PBEsol run on Al2B4N3P3 (space group #21), [100] axis strained uniaxially by +1.5% finished: lowest zone-center optical phonon frequency (negative if imaginary) = 172.5 1/cm, Tr(κ_L)/3 at 300 K = 25.21 W/(m·K), direction-averaged lattice contribution to the thermal conductivity at 300 K with every element isotopically pure = 25.41 W/(m·K)
r2SCAN run on Cs3K2AgSb2 (space group #166), -1.5% isotropic strain within the (0001) plane finished: cell volume per atom = 40.8 Å³/atom
HSE06 run on BaSr2SnO (space group #123) finished: single-crystal elastic constant C44 = 32.66 GPa, ν_VRH = 0.195, longitudinal wave velocity of the polycrystalline aggregate = 4.199 km/s, isotropic aggregate V_S = 2.585 km/s, Debye temperature from elastic wave velocities = 275.9 K
WC run on CsIn4Br5 (space group I4/m) finished: hole effective mass (harmonic mean over directions) = 0.691 mₑ